We ran ωB97X-D3(BJ) on gaseous RuBr2(CO)4⁺ (doublet, cation of: dibromotetracarbonylruthenium) and found that its smallest C-Ru-C angle is 92 degrees and its largest C-Ru-C angle is 174 degrees.